Simulation summary

Formula	Symmetry	Case	Theory	Ionization potential (IP) [eV]
SnAt$_{2}$	-	sheet	r2SCAN	5.70
(010)-oriented HgZn$_{4}$S$_{2}$Te$_{3}$ surface	Cm	thickness t = 6.2 Å	LDA	5.50